Task: estimate the rev-vdW-DF2//r2SCAN+rVV10 result for GeH4 adsorbed on Si(100)-(2×1), with one Cl on each dimer atom (coverage 0.85 per nm², intact) (remark: not checked against measurements).
Answer: ΔE_ads (negative means binding) -0.13 eV

Task: estimate the harmonic transition-state theory on r2SCAN+rVV10//rev-vdW-DF2 result for the reaction Si(CH3)(OCH(CH2N(CH3)2)(CH3))* → SiOCH(CH2N(CH3)2)(CH3)* + CH3* on Cu(111) (remark: the same calculation in rev-vdW-DF2 missed its lab check on barriers).
Answer: log10 of the forward rate coefficient in s⁻¹ at 200 °C -2.7, log10 of the forward rate coefficient in s⁻¹ at 300 °C 0.0, log10 of the forward rate coefficient in s⁻¹ at 400 °C 1.9 and log10 of the reverse rate constant in s⁻¹ at 300 °C, per site at unit coverages 8.1

Q: What does optB88-vdW//r2SCAN+rVV10 give for the reaction [C8H11O2Si]* + Ru(tmm)(CO)3 → [C8H11O2Si]Ru(tmm)(CO)2* + CO (Ru(tmm)(CO)3 = tricarbonyl(trimethylenemethane)ruthenium) at a full inhibitor layer of trimethoxy(phenyl)silane (bound by SiPh(OMe)3 + H* → SiC8H11O2* + CH4O; 2.1 per nm²) on amorphous SiO2 with 4.1 OH per nm² (1.45 nm² cell) (remark: not checked against measurements; an unconfirmed saddle; one patch of a glass that a learned potential made; the slab has a lower form)?
A: The TS energy relative to separated reactants is 0.89 eV and the ΔE‡ (from the adsorbed state) is 1.73 eV.

Task: estimate the r2SCAN ΔSCF on r2SCAN+rVV10 geometries result for a Cl atom (bonded to In) of intact adsorbed InCl3 on clean CoSi2(111) surface with Si–Co–Si trilayer termination (coverage 0.91 per nm²) (remark: not checked against measurements; at best metastable, as a reacted form is lower; a charge-transfer final state, so the main line may lie higher).
Answer: Cl 2p3/2 binding energy shift relative to Cl bonded to In in gas-phase InCl3 (work function of the adsorbate-free surface added) -2.40 eV and final-state relaxation contribution to the Cl 2p3/2 chemical shift from chlorine bonded to indium in the free InCl3 molecule, vacuum-referenced by adding the adsorbate-free surface's work function -1.87 eV

Q: What does r2SCAN meta-GGA give for the 36 Zn atoms in amorphous InGaZnO_x (In/Ga/Zn molar ratio 1/1/2) (defect-free, quenched sample 6) (remark: such values missed their lab check; a learned potential made the glass)?
A: The overall mean magnitude of the ⁶⁷Zn NMR quadrupolar coupling C_Q is 21.5 MHz, the average absolute nuclear quadrupole coupling constant (C_Q) of ⁶⁷Zn for the 29 sites with 4-fold oxygen coordination is 22.0 MHz and the average absolute nuclear quadrupole coupling constant (C_Q) of ⁶⁷Zn for the 7 sites with 5-fold oxygen coordination is 19.4 MHz.

Q: What does HSE06 on r2SCAN geometries give for a Ga atom (neighbours O at 1.83, 1.90, 1.95 and 2.32 Å; nearest metal Zn at 2.48 Å; 1.93 Å from the defect) with the most spin in its sphere at an O vacancy (charge +1; the missing O was bonded to 1 In, 1 Ga and 2 Zn; nearest metals Ga at 1.9 Å, Zn at 2.2 Å, Zn at 2.2 Å, In at 2.4 Å and In at 3.5 Å) in amorphous InGaZnO_x (In/Ga/Zn molar ratio 3/2/1) (remark: not checked against measurements; a learned potential made the glass; it may ionize in a larger cell; this method's Ga and In couplings were 30 to 70% too small in two measured radicals; the isotropic part lacks core polarization; this form is never the stable one in HSE06)?
A: The ⁶⁹Ga isotropic HFC constant is 1327 MHz, the smallest-magnitude principal value of the ⁶⁹Ga hyperfine tensor is 1264 MHz, the principal value of A(⁶⁹Ga) with the second-largest magnitude is 1269 MHz and the ⁶⁹Ga hyperfine principal value (largest in magnitude) is 1447 MHz.

Task: estimate the r2SCAN+rVV10 result for the reaction C3H9Si* + H2 → C3H10Si + H* at a full inhibitor layer of (dimethylamino)trimethylsilane (bound by SiMe3(NMe2) + H* → SiC3H9* + C2H7N; 2.0 per nm²) on β-Si3N4(0001) surface terminated with 6.0 OH nm⁻² and 6.0 NH nm⁻² (1.50 nm² cell) (remark: this method missed its lab check on layers' densities and losses; the slab has a lower form).
Answer: ΔE‡ (from the adsorbed state) 2.62 eV, TS energy relative to separated reactants 2.60 eV, reaction energy before product desorption, relative to the separated reactants 0.98 eV, E(separated products) − E(separated reactants) 1.42 eV and ΔE_des (gaseous product) 0.44 eV

Task: estimate the PBE0-D3(BJ) on r2SCAN+rVV10 geometries result for the reaction P-O + HF → P-F + H-O of one molecule with one P-O bond in P-doped amorphous SiO2 (PSG) with eight Si atoms for every P atom (simulation cell Si32P4O74) (at one 1.58 Å bond picked for a low transition state, with the attacked P bonded to 4 O, and the leaving O to 2 P at an angle of 132° to the bond) (remark: not checked against measurements; the glass is a bond-switching model; other bonds change too; the molecule is no longer intact at the start).
Answer: insertion energy of the intact molecule from the gas phase to a site beside the bond in the empty glass -0.24 eV

Q: What does r2SCAN+rVV10 give for the band of the antisymmetric deformation of CH3 bonded to O (2 modes per cell) at the reacting site before the step OMe* + H* → MeOH (earlier: MeOH dissociates at a bond to H) on bare Ru(0001) (1.0 nm² cell) (remark: such values missed their lab check in r2SCAN+rVV10)?
A: The intensity-weighted mean harmonic frequency is 1463 cm^-1 and the harmonic frequency ω of the deuterated analog (D for H) is 1057 cm^-1.

Q: What does HSE06+rVV10 on r2SCAN+rVV10 geometries give for individual Ta atom on a free-standing 1H-WS2 membrane with a hole of one W atom and the six S atoms bonded to it (where it lands, in a periodic sheet of 74 atoms)?
A: The HOMO energy relative to the vacuum level on the atom's side is -6.00 eV and the E_LUMO vs. vacuum level on the side with the atom is -5.17 eV.

Task: estimate the r2SCAN on HSE06 geometries result for a fluorine–vacancy defect pair (F_O–V_O) in corundum (aluminium oxide) (charge 0, spin 1/2, about C1 symmetry, nucleus: O with 4 Al at 1.85 to 2.02 Å, 3.05 Å from the atom with the most spin) (remark: in a test radical the isotropic part was over 25% off the all-electron value).
Answer: a_iso(¹⁷O) -41.0 MHz and ¹⁷O anisotropic hfi parameter (A∥ − a)/2 -5.47 MHz

Q: What does r2SCAN+rVV10 give for the reaction Hf* + 4 Hhfac(g) → Hf vacancy holding 4 H + Hf(hfac)4(g) at a top Hf atom (originally bonded to 6 O) on bare m-HfO2(-111) surface (1.31 nm² cell) (remark: this method missed its lab check on which materials etch)?
A: The overall ΔE per removed atom is -3.21 eV.

Q: What does scalar-relativistic r2SCAN give for an isolated neutral Be–Ni atom pair (lowest electronic state found, positive if the Ni end is positive)?
A: The electric dipole moment μ(r = 0.35 Å) is -0.82 D, the electric dipole moment μ(r = 0.4 Å) is -1.07 D, the electric dipole moment μ(r = 0.45 Å) is -1.34 D, the electric dipole moment μ(r = 0.5 Å) is -1.62 D, the electric dipole moment μ(r = 0.6 Å) is -2.11 D and the electric dipole moment μ(r = 0.7 Å) is -4.66 D.

Q: What does ωB97X-D3(BJ) give for the reactant-complex minimum on the gas-phase potential energy surface for MoCl5 + Si(OCH3)(OSiH3)3 → Mo(CH3O)Cl4 + SiCl(OSiH3)3 (doublet; second reactant: a molecular model of a methoxy group; surface modeled: silica)?
A: The length of the Mo–Cl bond that is cleaved in the reaction is 2.32 angstrom, the MBO(Mo–Cl) for the bond broken during the reaction is 0.99, the length of the Si–O bond that is cleaved in the reaction is 1.69 angstrom, the MBO(Si–O) for the bond broken during the reaction is 0.92, the d(Mo–O) for the bond formed by the reaction is 2.27 angstrom and the Mayer bond order for the molybdenum–oxygen bond established in the course of the reaction is 0.23.

Q: What does CCSD(T)//ωB97X-D3(BJ) give for gas-phase negative ion formation via e⁻ + LaCl3 → LaCl2 + Cl⁻ (remark: not checked against measurements)?
A: The 0 K thermochemical threshold energy is 1.75 eV.

Task: estimate the DFT (PBEsol) result for perovskite SrTiO3 with 1 Ti replaced by Hf in a supercell of 4 formula units ((111) film at +2% biaxial strain, space group P1, pseudocubic axes a ≤ b ≤ c) (remark: the same calculation in PBEsol on the r2SCAN+rVV10 structure missed its lab check; for one orientation of the dopants).
Answer: electronic dielectric constant along a 5.42, bb component of the electronic dielectric tensor 5.46 and ε^∞_cc 5.34

Q: What does rev-vdW-DF2 give for the reaction Ni(iPr-dad)2(g) + 4 SiH2Cl2(g) → NiSi2(s) + 4 CH3C(CH2)NH2(g) + 2 SiCl2(g) + 2 C2H4(g) + 4 HCl(g) (iPr-dad: 1,4-diisopropyl-1,4-diazabutadiene) (remark: this method missed its lab check, putting depositions too far uphill)?
A: The electronic energy change of the reaction, ΔE is 6.45 eV, the Gibbs free energy of reaction at 200 °C and 1 bar partial pressure of each gas is 0.74 eV, the Gibbs free energy of reaction at 300 °C and 1 bar partial pressure of each gas is -0.42 eV and the Gibbs free energy of reaction at 400 °C and 1 bar partial pressure of each gas is -1.57 eV.

Q: What does a collision-limit estimate on ωB97M(2)//PBE0-D3(BJ) give for the gas-phase reaction SeCl(NHtBu) → SeCl + NHtBu (remark: not checked against measurements)?
A: The log10 of an upper bound on the high-pressure rate constant in s⁻¹ at 200 °C is -9.8, the log10 of an upper bound on the high-pressure rate constant in s⁻¹ at 300 °C is -4.9 and the log10 of an upper bound on the high-pressure rate constant in s⁻¹ at 400 °C is -1.4.

Q: What does RPBE give for a single Ir adatom at a B step (with a triangular microfacet), with Ni in every second site of its edge, of Ir(111) (remark: the adatom is metastable, as it's lower once it enters or rearranges the surface; the added element's arrangement is assumed)?
A: The adsorption energy difference between the foot of the step and the terrace (step minus terrace, negative if the step is favored) is -0.789 eV.

Q: What does HSE06 on r2SCAN geometries give for an O atom (bonded to 1 In, 1 Ga and 1 Zn at 1.82 to 2.04 Å) in amorphous InGaZnO4 of low density (4.75 g/cm³) (defect-free, quenched sample 2) (remark: such values missed their lab check; a learned potential made the glass)?
A: The oxygen-17 quadrupolar coupling C_Q is 5.80 MHz.

Task: estimate the r2SCAN on r2SCAN+rVV10 geometries result for an unsupported 5-cation-layer (111) slab cleaved from ferroelectric o-HfO2 (Pca21) (polar axis c, with 3 HCl taken up on each face per 45 Å² cell) (remark: not checked against measurements).
Answer: polymorph energy of the bulk from which the slab was cut, measured from the monoclinic (P21/c) bulk 61.7 meV per cation

Task: estimate the r2SCAN+rVV10 result for H2 adsorbed on O-Ru(PhEt)(Et-chd·H)* on a-TiO2 (4.1 OH per nm²), formed by reaction of Ru(PhEt)(Et-chd) with O-H* (1.46 nm² cell) (remark: one patch of a glass that a learned potential made; the precursor's own reaction is doubtful).
Answer: shortest distance from the molecule's H to the surface's Ti 3.48 angstrom and total Bader charge of the adsorbed molecule 0.00 e

Q: What does scalar-relativistic r2SCAN give for an isolated neutral Se–Cs atom pair (lowest electronic state found, spin-unrestricted)?
A: The expectation value of the total spin-squared operator S² at r = 2.2 Å is 0.76, the expectation value of the total spin-squared operator S² at r = 2.4 Å is 0.76 and the expectation value of the total spin-squared operator S² at r = 2.6 Å is 0.76.

Q: What does rev-vdW-DF2 give for the H-transfer step from adsorbed CNH2 to the Mo(110) surface, CNH2* → CNH* + H*?
A: The TS N···H distance (bond cleavage) is 1.29 angstrom, the modulus of the imaginary harmonic frequency of the transition structure on a rigid slab is 1178 cm^-1, the q_ads(TS), net Bader charge is -1.02 e and the change in forward activation energy on including zero-point energy is -0.21 eV.